an interfacial N dangling bond backed by two Ga and one Al, with F added, in Si₃N₄ on the polar faces of Al₀.₂₅Ga₀.₇₅N (depth 1.1 Å in the Al₀.₂₅Ga₀.₇₅N, N-polar (0001̄) face against Si₃N₄, interface 2) was studied in HSE06 hybrid DFT (remark: one site in one model; shallow levels aren't counted; a lower structure may be missing; the passivant doesn't stay bonded at the defect; the defect moves or rebonds away from this site; the carrier is trapped on other atoms nearby), where its most stable defect charge state with the Fermi energy at the valence-band maximum of Al₀.₂₅Ga₀.₇₅N equals 4 e and its q(E_F = E_CBM), Al₀.₂₅Ga₀.₇₅N equals -2 e.

an O vacancy with 2 N in place of 2 O beside it near the interface of Al2O3 on Al0.25Ga0.75N(0001) (a-Al₂O₃/Al₀.₂₅Ga₀.₇₅N(0001) Ga-face, interface 1, 0.8 Å into the a-Al₂O₃) was studied in TASK (remark: one site in one model; shallow levels aren't counted), where its most stable defect charge state with the Fermi energy at the valence-band maximum of Al₀.₂₅Ga₀.₇₅N equals 1 e and its q(E_F = E_CBM), Al₀.₂₅Ga₀.₇₅N equals -2 e.